Simulation summary

When a two-dimensional structure of ZrSn2SSe5 (Cm) (1-layer-thick film) is calculated with PET-OMat-S (machine-learned potential) (remark: doubtful: it includes the strain energy of another functional's geometry), the formation energy is -0.7 eV/atom.